Computed values

[PBEsol] ordered Rh₂Ga₀.₅Al₀.₅Sn (Pmmm), lattice parameters set to Co₄GaAlSn₂ values: lowest optical phonon frequency at Γ (imaginary shown as negative) = 35.69 cm⁻¹
[PBEsol] HfNbSi2O7 (C2), on the lattice of HfVSi2O7: N(E) within ~0.4 eV of EF = 0.415 states/eV per atom
[HSE06] ordered CsZnAs₀.₂₅P₀.₇₅ (Imm2): formation energy = -0.47 eV per atom
[HSE06] Ca₄Au (Pm3̄m), lattice parameters set to Ca₄Ni values: calculated band-gap energy = 0.00 eV
[rev-vdW-DF2] Ti₃S (R3̄c): lowest optical phonon frequency at Γ (imaginary shown as negative) = 30.76 cm⁻¹
[PBEsol] Mo2RhAl (Pmmm): density = 9.197 g/cc, average nearest-neighbor distance = 2.526 Å, lattice constant a = 2.723 Å, cell length b = 4.186 Å, lattice parameter c = 5.096 Å, average distance from the Al site to its 12 nearest neighbors = 2.741 Å
[PBEsol] FrK₂I₂Br (Cm): CBM effective mass = 0.33 m0
[PET-OMAD-S (machine-learned potential)] ordered Zn₀.₇₅Hg₀.₂₅S (Amm2): formation energy = -0.60 eV per atom
[r2SCAN+SOC] CaCdAgIn (F4̄3m): N(E) within ~0.2 eV of EF = 0.300 states/eV per atom, mean Fermi velocity ⟨vF⟩ = 9.229 10⁵ m/s
[N12-SX] RbScCdBr₆ (P312): calculated band-gap energy = 4.20 eV
[r2SCAN] NbMo₇ (P4/mmm): N(E) within ~0.2 eV of EF = 0.489 states/eV per atom
[MACE-MPA-0 (machine-learned potential)] Ba3SiSeS3O (R3m): V/N = 29.3 A^3/atom